Calculated properties

| Compound | Theory | Remark | Wad (unrelaxed) [J m-2] | out-of-plane spacing between the 2D layer and the electrode [Å] | Contact work function [eV] | Vacuum level with the sheet relative to that without it [eV] |
|---|---|---|---|---|---|---|
| monolayer GaSe on Sn(100) | r2SCAN+rVV10 | - | 0.310 | 3.49 | 4.21 | 0.0114 |
| Pt₃Sn(111)–monolayer palladium disulfide interface | r2SCAN+rVV10 | - | 1.03 | 2.46 | 5.12 | -0.412 |
| copper(110)–monolayer WSSe (S side down) interface | r2SCAN+rVV10 | - | 0.997 | 2.20 | 4.46 | -0.647 |
| titanium(101̄0)–monolayer MoSi₂N₄ interface | r2SCAN+rVV10 | - | 0.781 | 2.31 | 3.97 | -0.552 |
| ruthenium(0001)–monolayer tin monoxide interface | r2SCAN+rVV10 | - | 1.99 | 2.41 | 5.17 | -1.23 |
| rhodium(111)–monolayer titanium trisulfide interface | r2SCAN+rVV10 | the sheet didn't stay whole | 2.85 | 2.16 | 5.26 | -0.289 |
| tungsten(100)–monolayer gallium selenide interface | r2SCAN+rVV10 | the sheet didn't stay whole | 4.40 | 1.84 | 4.21 | 0.747 |
| niobium(110)–monolayer antimonene interface | r2SCAN+rVV10 | - | 1.66 | 2.53 | 4.68 | -0.410 |